- heavily doped AlSb (F-43m) with 1.56% substitution of Al by Zn ([Zn] = 2.7×10²⁰ cm⁻³), regular array of uncharged dopant atoms, r2SCAN+rVV10-optimized cell of the undoped host, spin-orbit effects omitted: LAK on r²SCAN geometries (remark: not checked against measurements) no. of itinerant holes per dopant atom 1
- 4H-carborundum, complex formed by silicon-site gallium and carbon-site chlorine, 4H polytype, charge +1, spin 1/2, on the hexagonal site of C and the hexagonal site of Si, about Cs symmetry, nucleus: Si with 4 C at 1.88 to 1.90 Å and 1 Si at 2.63 Å, 2.63 Å from the atom with the most spin, mean of 2 alike: PBEsol on HSE06 geometries Voronoi spin population of the atom 0.044 electrons
- fluorinated wurtzite ZnO(10-10), with 11.9 F per nm², ligand transfer F* + SiBr(CH3)3 → Br* + SiF(CH3)3, which hands Br to a top Zn atom (originally bonded to 4 F and 1 O), 1.34 nm² cell: rev-vdW-DF2//r²SCAN+rVV10 (remark: not checked against measurements; the surface is metastable, as it has a lower form) ΔE of the deepest bound state found vs. the separated reactants -1.70 eV, reaction energy from the deepest bound state found to the separated products 0.59 eV
- hydroxylated rutile SnO2(110), with 4.7 terminal OH and 4.7 bridging OH per nm², reaction OH* + N2H4 → NHNH2* + H2O (surface group's replacement), 1.29 nm² cell: transition-state theory on RPBE//r²SCAN+rVV10 (remark: not checked against measurements; a spin crossing wasn't calculated; charge probably enters the slab's conduction band, so it's sensitive to the k-mesh and method; sensitive to the slab's thickness) log10(rate/s⁻¹) per free site from the gas at 1 Torr, 100 °C -6.2, log10(rate/s⁻¹) per free site from the gas at 1 Torr, 200 °C -4.5, log10(rate/s⁻¹) per free site from the gas at 1 Torr, 300 °C -3.3, log10(rate/s⁻¹) per free site from the gas at 1 Torr, 400 °C -2.4
- CH3OH* → CH2OH* + H* step on ruthenium(0001) carrying 1.9 preadsorbed 1,3-cyclohexadiene (chd) molecules per nm², 1.59 nm² cell, chd: 1,3-cyclohexadiene: optB88-vdW//rev-vdW-DF2 (remark: the same calculation in rev-vdW-DF2 missed its lab check on clean surfaces' barriers; any barrier to entering the layer is left out) transition-state energy referenced to the vapour-phase reactant 0.15 eV
- SiCl3–Cl bond-breaking step SiCl4* → SiCl3* + Cl* on Si-terminated TaSi2(10-12) with 6.5 CH3 nm⁻² preadsorbed, supercell area of 1.53 nm²: optB88-vdW//rev-vdW-DF2 (remark: the same calculation in rev-vdW-DF2 missed its lab check on clean surfaces' barriers; the surface itself rearranges; the barrier may be too low, as DFT didn't follow the whole path) forward activation barrier from the adsorbed reactant 0.68 eV, transition-state energy referenced to the vapour-phase reactant 0.18 eV
- bare Mo(110) slab, C atom (in C2H6Al; bonded to 3 H and Al) of the adsorbed product of the step AlHMe2 → AlMe2* + H*, θ = 0.89 nm⁻²: r²SCAN ΔSCF on r²SCAN+rVV10 geometries (remark: its lab check passed, but had no case like this; the product may have lower forms) C 1s binding energy (referenced to the Fermi level, calibrated to one measured line) 283.31 eV
- SiH3CH3(a) → SiH2CH3(a) + H(a) on Si-terminated NbSi2(10-12) predosed to a coverage of 16.3 F atoms/nm², supercell area of 1.53 nm²: harmonic transition-state theory on rev-vdW-DF2 (remark: this method missed its lab check on clean surfaces' barriers; the surface itself rearranges; it may split as it lands; the layer has a lower arrangement that the search missed; the layer rearranges into a higher form than its reference, and a lower one may exist; may include a further rebuilding of the surface) log10(k_f/s⁻¹) at 200 °C -4.6, log10(k_f/s⁻¹) at 300 °C -1.8, log10(k_f/s⁻¹) at 400 °C 0.1
- zinc-blende GaAs in F-43m, F on As's site, net spin 0 μB at charge +2 and 1 μB at charge +1: HISS + one-dimensional multiphonon theory with HSE06 coupling (remark: one charge is never the lowest (negative U); such values missed their lab check badly, and real capture can be far faster) hole capture cross section by direct multiphonon emission at 300 K for the defect in charge state +1 8.2e-17 cm²
- β-Si3N4(0001) with surface densities of 6.0 NH2/nm² and 6.0 NH/nm², etch step (*N)2(*NH)SiF + HF(g) + NH3(g) → (*N)(*NH)SiF2 + *NH + NH3(g) (HF breaking the Si-N back bond (to *N), with NH3 as the proton's relay), 1.50 nm² supercell: HSE06-D3(BJ)//r²SCAN+rVV10 (remark: not checked against measurements) E_rxn, isolated reactants to isolated products 0.20 eV, ΔE_rxn (separated reactants → separated products, most favourable site found) -0.06 eV, reaction energy before product desorption, relative to the separated reactants -0.02 eV
- B diffusion along the Σ9 (114)[1-10] STGB in fcc Rh: r2SCAN (remark: this method missed its lab check) diffusion barrier of interstitial B along [1-10] 0.89 eV, diffusion barrier of interstitial B along [22-1] 2.14 eV
- T-phase (P4mm) PbTiO3 (001) layer between two grounded Ag (001) contacts, film of 16 cation planes, TiO2 (bottom) and PbO (top) terminations, fcc Ag electrodes coherently strained to the film, sharp interfaces, monodomain, spontaneously switched from P down to P up: r²SCAN+rVV10 (remark: not checked against measurements; the electrode is strained by up to 5.0%; a band edge is near the Fermi level in r2SCAN+rVV10, so carriers may spill into the film) zero-field polarization P_z of the local structure in the middle of the film 74.7 μC cm⁻²